B6Hf2Zr (P6/mmm); PBEsol; frequency of the lowest Γ-point optical mode (negative values denote imaginary frequencies): 180.7 1/cm; phonon-limited basal-plane resistivity at room temperature: 4.537 micro-ohm cm; c-axis ρ_e-ph at room temperature: 5.600 micro-ohm cm; total EPC strength λ: 0.120; mean free path of electrons at room temperature: 48.45 nm
S2SeTeZn4 (Pm), -0.8% uniaxial strain along [100]; r2SCAN; frequency of the lowest Γ-point optical mode (negative values denote imaginary frequencies): 49.06 1/cm; mean high-frequency relative permittivity: 6.254; long-wavelength index of refraction (isotropic average): 2.501
MoRh (P4/mmm); MACE-MPA-0 (machine-learned potential); frequency of the lowest Γ-point optical mode (negative values denote imaginary frequencies): 115.0 1/cm
Al4S3Se3 (Cm), +1% uniaxial strain along [001]; HSE06+D3(BJ); frequency of the lowest Γ-point optical mode (negative values denote imaginary frequencies): 55.21 1/cm
Rb6SSeTe2 (P3); PET-MAD-S 1.6 (machine-learned potential); frequency of the lowest Γ-point optical mode (negative values denote imaginary frequencies): 49.70 1/cm
Sr4Pt (P2/m); PBEsol; frequency of the lowest Γ-point optical mode (negative values denote imaginary frequencies): 35.96 1/cm
BrInS (Pmn2_1); r²SCAN+D3(BJ); frequency of the lowest Γ-point optical mode (negative values denote imaginary frequencies): 35.65 1/cm
BaBeHSb (P3m1), on the lattice of SrBeSbH; AM05; frequency of the lowest Γ-point optical mode (negative values denote imaginary frequencies): 129.9 1/cm; mean high-frequency relative permittivity: 11.11; long-wavelength index of refraction (isotropic average): 3.333; refractive index difference n_e − n_o: -0.256
BaGaInS4 (P4/nbm), on the lattice of SrGaInS4; r2SCAN; frequency of the lowest Γ-point optical mode (negative values denote imaginary frequencies): 41.14 1/cm; mean high-frequency relative permittivity: 5.137; long-wavelength index of refraction (isotropic average): 2.267; refractive index difference n_e − n_o: 0.254
GeSn (P3m1), +1.5% biaxial strain in the (11-20) plane; r2SCAN; frequency of the lowest Γ-point optical mode (negative values denote imaginary frequencies): 37.68 1/cm
GaInSeTe (P3m1), -1% biaxial strain in the (0001) plane; MACE-MPA-0+D3(BJ) (machine-learned potential); frequency of the lowest Γ-point optical mode (negative values denote imaginary frequencies): 16.85 1/cm
AsAu2CuTe4 (I-42m); MACE-MPA-0 (machine-learned potential); frequency of the lowest Γ-point optical mode (negative values denote imaginary frequencies): 26.01 1/cm